Simulation summary

Calculations on a freestanding (001)-oriented Hf0.5Zr0.5O2 thin film 6 cation layers thick, cut from the ferroelectric orthorhombic Pca2_1 phase (P ∥ c, Hf/Zr layer-ordered, 1×2 supercell, passivated by 2 OH⁻ on the +P face and 2 H⁺ on the −P face, 2 La_Hf + 1 V_O per 53 Å², dopants in the top cation layer of the −P face) with one-shot HSE06 on r²SCAN+rVV10 orbitals and geometries (remark: the same calculation in r2SCAN+rVV10 missed its lab check; includes a rearrangement of a face with the dopants in the middle) yield a segregation energy E_seg relative to the centre of the film (negative if favourable) of -0.864 eV per La.

With r²SCAN+rVV10, we obtain for a free-standing (001) film of 6 cation layers cut from antipolar orthorhombic (Pbca) ZrO2 (indexed on a 10.1 × 5.3 × 5.1 Å cell, bare, doped with 1 La for Zr and 1 interstitial H per 53 Å² cell, dopants in the second cation layer) (remark: this method missed its lab check; includes a rearrangement of a face with the dopants in the middle) a segregation energy E_seg relative to the centre of the film (negative if favourable) of -0.961 eV per La.